solid Fe(C5H4F)2 (C5H4F has SMILES Fc1cc[cH-]c1) (molecular crystal, space group P21/c, 4 formula units per primitive cell) was studied in rev-vdW-DF2 (remark: this method missed its lab check on differences between like compounds; melting and decomposition are ignored; this method overstates metal-organics' vapor pressures, on average over tenfold; this functional's sublimation energies depend on the pseudopotentials), where its log10 of the 0 °C saturation vapor pressure in Pa equals -0.5, its log10 of the 25 °C saturation vapor pressure in Pa equals 0.9, its log10 of the 50 °C saturation vapor pressure in Pa equals 2.0, its log10 of the 100 °C saturation vapor pressure in Pa equals 3.8 and its T$_{subl}$ at p$_{sat}$ = 1 Torr equals 326 K.

Within r2SCAN-D4//rev-vdW-DF2, solid Nd(C12H22NO2)3 (C12H22NO2 has SMILES CCC(C=C([O-])C(C)(C)C)=NCCOC) (molecular crystal, space group P-1, 2 formula units per primitive cell) (remark: the same calculation in rev-vdW-DF2 missed its lab check on differences between like compounds; melting and decomposition are ignored; this method overstates metal-organics' vapor pressures, on average over tenfold) is found to have a log10 of the 25 °C saturation vapor pressure in Pa of -8.1, a log10 of the 225 °C saturation vapor pressure in Pa of 3.0, a log10 of the 275 °C saturation vapor pressure in Pa of 4.5, a log10 of the 325 °C saturation vapor pressure in Pa of 5.7 and a T$_{subl}$ at p$_{sat}$ = 1 Torr of 473 K.

Within r2SCAN+rVV10//rev-vdW-DF2, solid C3H12BN (SMILES [BH3-][NH2+]CCC) (molecular crystal, sp. gr. P21/c, Z(primitive) = 4) (remark: the same calculation in rev-vdW-DF2 missed its lab check on differences between like compounds; melting and decomposition are ignored) is found to have a log10 of the 25 °C saturation vapor pressure in Pa of -1.7, a log10 of the 75 °C saturation vapor pressure in Pa of 0.6, a log10 of the 125 °C saturation vapor pressure in Pa of 2.3, a log10 of the 175 °C saturation vapor pressure in Pa of 3.7 and a T$_{subl}$ at p$_{sat}$ = 1 Torr of 391 K.

solid In(C8H18PS2)3 (C8H18PS2 has SMILES CC(C)CP(=S)([S-])CC(C)C) (molecular crystal, space group R-3, 2 formula units per primitive cell) was studied in r2SCAN+rVV10//rev-vdW-DF2 (remark: the same calculation in rev-vdW-DF2 missed its lab check on differences between like compounds; melting and decomposition are ignored), where its log10 of the 25 °C saturation vapor pressure in Pa equals -15.5, its log10 of the 275 °C saturation vapor pressure in Pa equals 0.6, its log10 of the 325 °C saturation vapor pressure in Pa equals 2.1, its log10 of the 375 °C saturation vapor pressure in Pa equals 3.5 and its T$_{subl}$ at p$_{sat}$ = 1 Torr equals 598 K.

solid Al2(C7H17N2O)2(Me)4 (C7H17N2O has SMILES CN(C)CC([O-])CN(C)C) (molecular crystal (P$\bar{1}$, 1 f.u. per primitive cell), hypothetical In-analogue packing, disordered crystal modelled with a single ordered arrangement) was studied in rev-vdW-DF2 (remark: this method missed its lab check on differences between like compounds; melting and decomposition are ignored; this method overstates metal-organics' vapor pressures, on average over tenfold; this functional's sublimation energies depend on the pseudopotentials), where its log10 of the 25 °C saturation vapor pressure in Pa equals -3.9, its log10 of the 75 °C saturation vapor pressure in Pa equals -0.6, its log10 of the 125 °C saturation vapor pressure in Pa equals 1.8, its log10 of the 175 °C saturation vapor pressure in Pa equals 3.7 and its T$_{subl}$ at p$_{sat}$ = 1 Torr equals 406 K.

solid Cu(C5H2F7N2)2 (C5H2F7N2 has SMILES N=C(C(F)=C([NH-])C(F)(F)F)C(F)(F)F) (molecular crystal, sp. gr. P42/n, Z(primitive) = 4) was studied in r2SCAN+rVV10//rev-vdW-DF2 (remark: the same calculation in rev-vdW-DF2 missed its lab check on differences between like compounds; melting and decomposition are ignored), where its log10 of the 25 °C saturation vapor pressure in Pa equals -7.5, its log10 of the 75 °C saturation vapor pressure in Pa equals -4.1, its log10 of the 125 °C saturation vapor pressure in Pa equals -1.5, its log10 of the 175 °C saturation vapor pressure in Pa equals 0.4 and its T$_{subl}$ at p$_{sat}$ = 1 Torr equals 503 K.

solid Ga2(tmeda)(Me)6 (molecular crystal, sp. gr. P21/c, Z(primitive) = 2) was studied in r2SCAN+rVV10//rev-vdW-DF2 (remark: the same calculation in rev-vdW-DF2 missed its lab check on differences between like compounds; melting and decomposition are ignored; a very soft mode may overstate the entropy and pressure), where its log10 of the 50 °C saturation vapor pressure in Pa equals -1.3 and its log10 of the 100 °C saturation vapor pressure in Pa equals 1.3.

solid Al2Ni(acac)4(OiPr)4 (molecular crystal, space group Ccce, 2 formula units per primitive cell) was studied in rev-vdW-DF2 (remark: this method missed its lab check on differences between like compounds; melting and decomposition are ignored; this method overstates metal-organics' vapor pressures, on average over tenfold; a very soft mode may overstate the entropy and pressure; this functional's sublimation energies depend on the pseudopotentials), where its log10 of the 25 °C saturation vapor pressure in Pa equals -11.7, its log10 of the 200 °C saturation vapor pressure in Pa equals 0.5, its log10 of the 250 °C saturation vapor pressure in Pa equals 2.5, its log10 of the 300 °C saturation vapor pressure in Pa equals 4.1 and its T$_{subl}$ at p$_{sat}$ = 1 Torr equals 512 K.

solid Ti(C9H19O4Si2)2(OSiMe3)2 (C9H19O4Si2 has SMILES C[Si](C)(C)OC(=O)C=C([O-])O[Si](C)(C)C) (molecular solid, space group: C2/c, formula units per primitive cell: 2, packing: hypothetical, from the Zr analog) was studied in rev-vdW-DF2 (remark: this method missed its lab check on differences between like compounds; melting and decomposition are ignored; this method overstates metal-organics' vapor pressures, on average over tenfold; this functional's sublimation energies depend on the pseudopotentials), where its log10 of the 25 °C saturation vapor pressure in Pa equals -3.1, its log10 of the 75 °C saturation vapor pressure in Pa equals 0.2, its log10 of the 125 °C saturation vapor pressure in Pa equals 2.6, its log10 of the 175 °C saturation vapor pressure in Pa equals 4.5 and its T$_{subl}$ at p$_{sat}$ = 1 Torr equals 387 K.

Within r2SCAN-D4//rev-vdW-DF2, solid Zn4(C5H9O2)4(Et)4 (C5H9O2 has SMILES [O-]CC1CCCO1) (molecular crystal, sp. gr. I41/a, Z(primitive) = 2) (remark: the same calculation in rev-vdW-DF2 missed its lab check on differences between like compounds; melting and decomposition are ignored; this method overstates metal-organics' vapor pressures, on average over tenfold) is found to have a log10 of the 25 °C saturation vapor pressure in Pa of -8.1, a log10 of the 175 °C saturation vapor pressure in Pa of 0.7, a log10 of the 225 °C saturation vapor pressure in Pa of 2.6, a log10 of the 275 °C saturation vapor pressure in Pa of 4.2 and a T$_{subl}$ at p$_{sat}$ = 1 Torr of 484 K.

Within r2SCAN-D4//rev-vdW-DF2, solid Pd(C10H5F7NO)2 (C10H5F7NO has SMILES [O-]C(=Cc1ccccn1)C(F)(F)C(F)(F)C(F)(F)F) (molecular crystal, sp. gr. P21/c, Z(primitive) = 2) (remark: the same calculation in rev-vdW-DF2 missed its lab check on differences between like compounds; melting and decomposition are ignored; this method overstates metal-organics' vapor pressures, on average over tenfold; a very soft mode may overstate the entropy and pressure) is found to have a log10 of the 25 °C saturation vapor pressure in Pa of -8.1, a log10 of the 175 °C saturation vapor pressure in Pa of 0.9, a log10 of the 225 °C saturation vapor pressure in Pa of 2.7, a log10 of the 275 °C saturation vapor pressure in Pa of 4.1 and a T$_{subl}$ at p$_{sat}$ = 1 Torr of 482 K.

Within PBE0-D4//rev-vdW-DF2, solid Al2(hmds)2(Me)2(NH2)2 (molecular solid, space group: P21/c, formula units per primitive cell: 2, packing: hypothetical, from the Ga analog) (remark: the same calculation in rev-vdW-DF2 missed its lab check on differences between like compounds; melting and decomposition are ignored; this method overstates metal-organics' vapor pressures, on average over tenfold; a very soft mode may overstate the entropy and pressure) is found to have a log10 of the 25 °C saturation vapor pressure in Pa of -3.3, a log10 of the 125 °C saturation vapor pressure in Pa of 2.5, a log10 of the 175 °C saturation vapor pressure in Pa of 4.4, a log10 of the 225 °C saturation vapor pressure in Pa of 5.9 and a T$_{subl}$ at p$_{sat}$ = 1 Torr of 389 K.

Within rev-vdW-DF2, solid La(thd)3(bipy) (molecular solid, space group: P$\bar{1}$, formula units per primitive cell: 2, packing: hypothetical, from the Dy analog) (remark: this method missed its lab check on differences between like compounds; melting and decomposition are ignored; this method overstates metal-organics' vapor pressures, on average over tenfold; a very soft mode may overstate the entropy and pressure; this functional's sublimation energies depend on the pseudopotentials) is found to have a log10 of the 25 °C saturation vapor pressure in Pa of -13.1, a log10 of the 175 °C saturation vapor pressure in Pa of -0.8, a log10 of the 225 °C saturation vapor pressure in Pa of 1.7, a log10 of the 275 °C saturation vapor pressure in Pa of 3.7 and a T$_{subl}$ at p$_{sat}$ = 1 Torr of 508 K.

Within r2SCAN+rVV10//rev-vdW-DF2, solid Sr(C14H23)2(thf) (C14H23 has SMILES CC(C)c1cc(C(C)C)c(C(C)C)[cH-]1) (molecular crystal, sp. gr. C2/c, Z(primitive) = 2) (remark: the same calculation in rev-vdW-DF2 missed its lab check on differences between like compounds; melting and decomposition are ignored) is found to have a log10 of the 25 °C saturation vapor pressure in Pa of -12.0, a log10 of the 200 °C saturation vapor pressure in Pa of -0.3, a log10 of the 250 °C saturation vapor pressure in Pa of 1.6, a log10 of the 300 °C saturation vapor pressure in Pa of 3.2 and a T$_{subl}$ at p$_{sat}$ = 1 Torr of 539 K.

Within r2SCAN-D4//rev-vdW-DF2, solid Cd2(C12H28NP2Se2)2(Me)2 (C12H28NP2Se2 has SMILES CC(C)P(=[Se])(N=P([Se-])(C(C)C)C(C)C)C(C)C) (molecular solid, P$\bar{1}$, 1 f.u. per primitive cell) (remark: the same calculation in rev-vdW-DF2 missed its lab check on differences between like compounds; melting and decomposition are ignored; this method overstates metal-organics' vapor pressures, on average over tenfold) is found to have a log10 of the 25 °C saturation vapor pressure in Pa of -5.6, a log10 of the 150 °C saturation vapor pressure in Pa of 1.3, a log10 of the 200 °C saturation vapor pressure in Pa of 3.1, a log10 of the 250 °C saturation vapor pressure in Pa of 4.5 and a T$_{subl}$ at p$_{sat}$ = 1 Torr of 444 K.

Within r2SCAN+rVV10//rev-vdW-DF2, Ga(iPr-guan)3 in the solid state (molecular solid, space group: P$\bar{1}$, formula units per primitive cell: 2, packing: hypothetical, from the In analog) (remark: the same calculation in rev-vdW-DF2 missed its lab check on differences between like compounds; melting and decomposition are ignored) is found to have a log10 of the 25 °C saturation vapor pressure in Pa of -9.5, a log10 of the 175 °C saturation vapor pressure in Pa of -0.5, a log10 of the 225 °C saturation vapor pressure in Pa of 1.3, a log10 of the 275 °C saturation vapor pressure in Pa of 2.7 and a T$_{subl}$ at p$_{sat}$ = 1 Torr of 527 K.

solid C9H27Ge3P (SMILES [CH3][Ge]([CH3])([CH3])[P]([Ge]([CH3])([CH3])[CH3])[Ge]([CH3])([CH3])[CH3]) (molecular solid, space group: P21/c, formula units per primitive cell: 4, packing: hypothetical, from the Si analog) was studied in rev-vdW-DF2 (remark: this method missed its lab check on differences between like compounds; melting and decomposition are ignored; this functional's sublimation energies depend on the pseudopotentials), where its log10 of the 0 °C saturation vapor pressure in Pa equals -1.0, its log10 of the 25 °C saturation vapor pressure in Pa equals 0.4, its log10 of the 50 °C saturation vapor pressure in Pa equals 1.6, its log10 of the 100 °C saturation vapor pressure in Pa equals 3.5 and its T$_{subl}$ at p$_{sat}$ = 1 Torr equals 335 K.

Within PBE0-D4//rev-vdW-DF2, solid Ga(C5H7O3)3 (C5H7O3 has SMILES COC(=O)C=C(C)[O-]) (molecular solid, space group: P$\bar{1}$, formula units per primitive cell: 2, packing: hypothetical, from the Al analog) (remark: the same calculation in rev-vdW-DF2 missed its lab check on differences between like compounds; melting and decomposition are ignored; this method overstates metal-organics' vapor pressures, on average over tenfold; a very soft mode may overstate the entropy and pressure) is found to have a log10 of the 25 °C saturation vapor pressure in Pa of -2.1, a log10 of the 75 °C saturation vapor pressure in Pa of 1.1, a log10 of the 125 °C saturation vapor pressure in Pa of 3.5, a log10 of the 175 °C saturation vapor pressure in Pa of 5.3 and a T$_{subl}$ at p$_{sat}$ = 1 Torr of 368 K.